ReSrO$_3$(100) surface (No. 12), 12.3 Å film | DFT-PBEsol | calculated band-gap energy: 0.59 eV